{"formula": "clean (110) surface of InP", "case": "Cl atom (bonded to Mo; Cl-Mo 2.28 Å) of intact adsorbed MoO2Cl2, coverage 0.68 per nm²", "xc": "r2SCAN+rVV10", "height above the adsorbate-free surface's top heavy atom [Å]": 3.7}
{"formula": "bare monoclinic HfO2(001)", "case": "F atom (bonded to 2 Hf of the surface; F-surface Hf 2.05 to 2.19 Å) of reacted ClF3 (split into ClF (on O) and 2 × F (on Hf)), coverage 0.95 per nm²", "xc": "r2SCAN+rVV10", "remark": "the surface is metastable, as it has a lower form; other products may be lower", "height above the adsorbate-free surface's top heavy atom [Å]": 0.1}